Q: What does GFN1-xTB (tight binding) give for orthorhombic Ge1 Si7 (Amm2) ((100) plane strained biaxially by -1%)?
A: The V/N is 22.0 Å³/atom.